First-principles data

* Ag2CoPb in Fm-3m: EAM (force field) (remark: not the ground state) elastic tensor component C11 94.46 GPa, elastic tensor component C12 97.20 GPa, elastic tensor component C44 24.62 GPa
* ordered Na0.5Li0.5O in P63/mmc: SevenNet-l3i5 (machine-learned potential) (remark: doubtful: the cell is unstable against strain in DFT) elastic tensor component C11 -17.34 GPa, elastic tensor component C12 240.8 GPa, elastic tensor component C13 25.89 GPa, elastic tensor component C33 79.11 GPa, elastic tensor component C44 11.63 GPa
* Pd6CoPt in R-3m: EAM (force field) elastic tensor component C11 219.7 GPa, elastic tensor component C12 132.0 GPa, elastic tensor component C13 99.21 GPa, elastic tensor component C33 249.4 GPa, elastic tensor component C44 12.07 GPa
* CuCdSn2O6 in R3: MACE-MPA-0 (machine-learned potential) elastic tensor component C11 218.3 GPa, elastic tensor component C12 139.9 GPa, elastic tensor component C13 80.27 GPa, elastic tensor component C33 153.4 GPa, elastic tensor component C44 -12.83 GPa
* PbLiN in P42/mmc: PET-MAD-S 1.6 (machine-learned potential) elastic tensor component C11 105.2 GPa, elastic tensor component C12 35.31 GPa, elastic tensor component C13 49.06 GPa, elastic tensor component C33 124.9 GPa, elastic tensor component C44 -6.42 GPa
* Pb2SbBr in P3m1, on the lattice of Pb2SbI: DFT (PBEsol) elastic tensor component C11 30.82 GPa, elastic tensor component C12 9.50 GPa, elastic tensor component C13 4.50 GPa, elastic tensor component C33 2.11 GPa, elastic tensor component C44 0.21 GPa
* MgPbSe2 in R3m: MACE-MPA-0 (machine-learned potential) elastic tensor component C11 45.74 GPa, elastic tensor component C12 28.09 GPa, elastic tensor component C13 22.21 GPa, elastic tensor component C33 63.73 GPa, elastic tensor component C44 -1.87 GPa
* NaBrF in I4/mmm: DFT (LDA) (remark: doubtful: the cell is unstable against strain in DFT) elastic tensor component C11 77.89 GPa, elastic tensor component C12 4.92 GPa, elastic tensor component C13 15.95 GPa, elastic tensor component C33 107.3 GPa, elastic tensor component C44 -13.81 GPa
* SbAlP2 in R3m: PET-OMat-S (machine-learned potential) elastic tensor component C11 90.37 GPa, elastic tensor component C12 34.89 GPa, elastic tensor component C13 9.70 GPa, elastic tensor component C33 31.29 GPa, elastic tensor component C44 -8.03 GPa
* CuSbC2O6 in R-3: SevenNet-0 (machine-learned potential) elastic tensor component C11 116.2 GPa, elastic tensor component C12 115.8 GPa, elastic tensor component C13 62.35 GPa, elastic tensor component C33 90.58 GPa, elastic tensor component C44 -7.83 GPa
* SnReNi2 in Fm-3m: SevenNet-l3i5 (machine-learned potential) (remark: doubtful: the cell is unstable against strain in DFT) elastic tensor component C11 211.8 GPa, elastic tensor component C12 214.9 GPa, elastic tensor component C44 69.67 GPa
* InNiPdMn in F-43m: PET-OMat-S (machine-learned potential) elastic tensor component C11 116.3 GPa, elastic tensor component C12 127.0 GPa, elastic tensor component C44 63.31 GPa